Computed values

Task: estimate the DFT-LDA result for a sheet of In2TeS (remark: doubtful: it includes the strain energy of another functional's geometry).
Answer: ΔE$_{mix}$ vs. isostructural 2D InS and 2D InTe 4.772 meV/atom